First-principles data

HSE06@PBE run on SnMgO2 (P2_1/m), (010) surface plane, t_film = 5.3 Å finished: EA = 2.8 eV
rVV10 run on GeSc2Se2Te2 (Imm2), (100) surface plane, t_film = 5.7 Å finished: EA = 4.2 eV